KCuMnSe<sub>2</sub> (Cccm); r2SCAN; density ρ 4.59 g/cc; ΔE vs. competing phases 8 meV atom⁻¹; crystal binding energy relative to isolated atoms 3.55 eV atom⁻¹
Rb<sub>2</sub>Pt (P6<sub>3</sub>/mmc); r2SCAN; density ρ 6.01 g/cc; crystal binding energy relative to isolated atoms 2.39 eV atom⁻¹
FeRe<sub>2</sub>O<sub>8</sub> (iron(II) perrhenate) (R-3); r2SCAN+U; density ρ 3.01 g/cc; ΔE vs. competing phases 31 meV atom⁻¹
MnGaI (P-3m1); r2SCAN+rVV10; density ρ 5.61 g/cc; ΔE vs. competing phases 228 meV atom⁻¹; crystal binding energy relative to isolated atoms 2.92 eV atom⁻¹; electronic DOS g(E<sub>F</sub>) 0.24 per eV per atom
Ba<sub>3</sub>Dy<sub>2</sub>O<sub>6</sub> (R-3c); HSE06; density ρ 7.04 g/cc; ΔE vs. competing phases 26 meV atom⁻¹
RbNb3O2N4 (C2/m); r2SCAN+rVV10; density ρ 4.93 g/cc; ΔE vs. competing phases 35 meV atom⁻¹; crystal binding energy relative to isolated atoms 6.24 eV atom⁻¹
La2TeI2 (P-3m1); vdW-DF-cx; density ρ 5.79 g/cc; ΔE vs. competing phases 12 meV atom⁻¹; electronic DOS g(E<sub>F</sub>) 0.58 per eV per atom
SrMn<sub>2</sub>Sb<sub>2</sub> (P-3m1); r2SCAN+rVV10; density ρ 5.27 g/cc; ΔE vs. competing phases -51 meV atom⁻¹; crystal binding energy relative to isolated atoms 3.55 eV atom⁻¹